Calculated properties

The point defect V(O)^× (3-fold site) in Ga3PO7 (space group R3m, #160) (33-atom cell, chemical potentials of the pure elements) was studied in r²SCAN, where its energy of formation equals 5.04 eV.

Within PBEsol, the (111) facet of δ′-LiAl3 (4.6 Å thick) is found to have an avg. NN distance r_NN of 2.813 Å, a separation of the film's two opposite outermost atomic planes of 3.024 Å and a minimum interatomic distance of 2.799 Å.

ordered PbTe0.75Se0.25 (space group Pm-3m, #221) was studied in HSE06 (remark: doubtful: it includes the strain energy of another functional's geometry), where its mixing enthalpy with respect to Fm-3m PbTe and Fm-3m PbSe equals 23.14 meV atom⁻¹.

Within PBEsol, PdTeSe (space group P3m1) is found to have a volume per atom of 21.4 Å3/atom.

Within HSE06@PBE, the point defect Ge(Si)^× (site 2 of 4) in SnGeSi4N8 (space group Pm, #6) (periodic cell with 28 atoms) is found to have a calculated max. energy gap near E_F of 3.976 eV and a calculated HOMO-LUMO energy gap ΔE_HL of 3.976 eV.

The point defect Cu(Zn) in Zn2GaAl3O8 (space group R-3m, #166) (1 out of 4) was studied in PBE, where its net spin magnetic moment per cell equals 0.998 Bohr magnetons and its highest spin magnetic moment among all atomic sites equals 0.619 Bohr magnetons.

The (11-20) surface of Ga5PAs2Sb2 (space group R3m) (8.2 Å film) was studied in PW91, where its ionization potential (IP) equals 4.83 eV.

Within PBE, the (100) facet of rutile (titanium dioxide) (11.6 Å thick) is found to have a specific surface energy of 0.63 J/m². When TiO2 (rutile, P42/mnm) is measured, the mean surface energy is 2.2 J/m² (surface enthalpy).

Mg4Cd4S4TeSe3 (space group Imm2, #44) was studied in PBEsol, where its volume per atom equals 26.0 Å3/atom.

Within revPBE+D3(BJ), a sheet of SnSSe (space group P3m1, #156) (3-layer) is found to have an energy of cleavage of 0.63 J/m².

BeZnO2 (space group Pmn2_1, #31) was studied in PBEsol, where its G_Hill equals 77.62 GPa and its modulus of elasticity (Hill average) equals 201.7 GPa.

Within PET-OMat-S (machine-learned potential), the (001) surface of rammelsbergite (NiAs2) (space group Pnnm) (8.9 Å film) is found to have a specific surface energy of 0.96 J/m².

A sheet of MoSSe (space group P-3m1) (1 layer) was studied in rev-vdW-DF2 (remark: doubtful), where its CBM depth below vacuum equals 3.80 eV.

Within PET-OMat-S (machine-learned potential), S substituting for P (site 2 of 2) in TiP-type HfP (space group P63/mmc) (1 in 16) is found to have a substitution energy of 0.11 eV.

Within PBEsol, the (100) facet of Ti2Mo2CN (space group I-4m2, #119) (8.4 Å thick) is found to have a WF of 3.97 eV.

HfSnS2Se2 (space group Pm, #6) was studied in PET-OMAD-S+D3(BJ) (machine-learned potential), where its G_Hill equals 24.75 GPa, its modulus of elasticity (Hill average) equals 62.24 GPa and its ν (Hill average) equals 0.257.

TiPdSi2 (space group P2_1/m, #11) was studied in PBEsol, where its minimum interatomic distance equals 2.329 Å.

Within HSE06@PBE, the point defect V(Se)^× (site 1 of 4) in ZrSnSe4 (space group P-3m1, #164) (periodic cell with 36 atoms) is found to have a calculated max. energy gap near E_F of 1.005 eV and a calculated HOMO-LUMO energy gap ΔE_HL of 1.005 eV.

Within PBEsol, the (11-20) facet of In2BAs3 (space group P3m1, #156) (4.0 Å thick) is found to have a specific surface energy of 0.24 J/m².

A sheet of MnBi2Te4 (space group R-3m, #166) (2-layer) was studied in vdW-DF-cx, where its energy of cleavage equals 0.35 J/m².

The (110) surface of C11b Cr2Al (space group I4/mmm) (4.1 Å film) was studied in LDA (remark: doubtful: it includes the strain energy of another functional's geometry), where its specific surface energy equals 2.51 J/m².

Within r²SCAN, the point defect Cd(Al) (4-fold site) in PtZnGa2Al2 (space group R3m, #160) (Cd doping level: 25%) is found to have a mean density of states in a window of roughly ±0.4 eV centred on E_F of 0.322 states/eV per atom.

The point defect W(Ta) in ordered Ta0.5Nb0.5C (space group P-6m2, #187) (1 out of 8) was studied in PBEsol, where its unit cell dimension a equals 3.670 Å, its c equals 4.384 Å, its mean dopant-site bond length (CN = 5) equals 2.116 Å and its change in cell volume per atom equals -0.547 %.

Within PBE+D3(BJ), In7GaTeSe7 (space group P3m1, #156) is found to have a unit cell dimension a of 4.042 Å and a c of 33.22 Å.

A sheet of PtPBr (space group P3m1, #156) (1L) was studied in PBE+D3(BJ), where its avg. NN distance r_NN equals 2.484 Å, its thickness excluding van der Waals radii equals 3.069 Å and its unit cell dimension a equals 3.484 Å.

The (0001) facet of hexagonal Ni3Sn (8.4 Å thick) was studied in PBEsol (remark: doubtful), where its mean density of states in a window of roughly ±0.2 eV centred on E_F equals 0.924 states/eV per atom.

Hf2TiSe4Te2 (space group P3m1, #156) was studied in r2SCAN+D3(BJ), where its E_form equals -1.29 eV/atom.

Within PBEsol, the (010) surface of SnSi2Ge3 (space group Imm2) (18.2 Å film, hydrogen-capped) is found to have an ionization potential (IP) of 4.11 eV.

Within r²SCAN, the (11-20) facet of CuPt-ordered GaAs0.5Sb0.5 (space group R3m, #160) (10.6 Å thick) is found to have a calculated direct band gap of 0.718 eV. In experiments on bulk GaAs0.5Sb0.5 (alloy, F-43m), the band gap is 0.81 eV.

Within PBEsol, the (110) facet of indium antimonide (InSb) (7.0 Å thick) is found to have a CBM depth below vacuum of 4.28 eV. As measured, the (110) surface of InSb (F-43m) has an electron affinity of 4.59 eV (single crystal, (110) face, photoelectric threshold minus gap).

Within PBEsol, TlTiPSe5 (space group C2/m, #12) (remark: doubtful) is found to have an electron effective mass m* of 1.15 m0.

Within r2SCAN+rVV10, a sheet of TiSnS4 (space group Cm) (1 layer) (remark: doubtful: it includes the strain energy of another functional's geometry) is found to have an E_form of -0.95 eV/atom.